Simulation summary

- B₆AlInSb₆As₂ (space group Fmm2, no. 42): LAK (remark: doubtful: it includes the strain energy of another functional's geometry) energy of mixing from B3AlSb3As and B3InSb3As in the Pmm2 structure 5.638 meV/atom